r²SCAN gives rock-salt CaTe (at 1.5 GPa) a relative enthalpy ΔH (vs. NiAs-type) of -43.67 meV atom⁻¹.